ZnSnB₂O₆ (R3̄) was studied in r2SCAN, where its shear modulus equals 77 GPa and its elastic modulus (E) equals 202 GPa.
SnThPo (I4/mmm) was studied in r2SCAN, where its shear modulus equals 41 GPa and its elastic modulus (E) equals 102 GPa.